Simulation summary

At the PW91 level, Al3Pt2Pd2Ge (P1) (remark: doubtful: it includes the strain energy of another functional's geometry) shows a mixing energy relative to Pd4Al3Ge and Pt4Al3Ge in the R3 structure of -14.48 meV per atom.